Calculated properties

HSE06 predicts that LuHgF3 (Pm-3m) has a computed least direct gap of 4.34 eV.